Computed values

A15 Mo3Ge (space group Pm-3n), (111) surface / r²SCAN / surface energy 2.76 J m⁻²
As4S5 (space group P21/m), (10-2) surface / r2SCAN+rVV10 / surface energy 0.18 J m⁻²
LaN (space group R3m), (01-12) surface / r2SCAN+rVV10 (remark: may be polar) / surface energy 0.91 J m⁻²
Tl₂ZrTa₂WO₁₁(123̄) (space group P1̄, No. 2) / r²SCAN / surface energy 0.85 J m⁻²